Calculated properties

monoclinic HfO2(-111) fluorinated to 18.3 F atoms/nm², F atom (bonded to B; one of 2 alike) of intact adsorbed BF3, coverage 0.76 per nm² by PBEsol ΔSCF on r²SCAN+rVV10 geometries (remark: its lab check passed, but had no case like this; the surface is metastable, as it has a lower form; a bond of the surface opens) -> F 1s binding energy (referenced to the vacuum level of the adsorbate-free surface, calibrated to one measured line) 692.69 eV